Interstitial B in cristobalite-like GeSe2 (I-42d) was studied in DD-RSH-CAM (remark: the guest may have taken a host atom's site), where its d_NN(B–Se) at q = +2 equals 2.02 Å and its d_NN(B–Se) at q = +1 equals 2.01 Å.

Within hybrid DFT (HSE06), B on Se's site in Ge4Se3S (P-1) (an ordered alloy, on the 2i site with 3 Ge neighbours at a mean 2.56 Å) (remark: this charge state isn't settled) is found to have a d_NN(B–Se) at q = +3 of 2.01 Å, a Δr(B) from the lattice site, q = +3 of 3.17 Å, a d_NN(B–Se) at q = +1 of 2.09 Å, a Δr(B) from the lattice site, q = +1 of 1.28 Å, a d_NN(B–Ge) at q = 0 of 2.11 Å and a Δr(B) from the lattice site, q = 0 of 1.14 Å.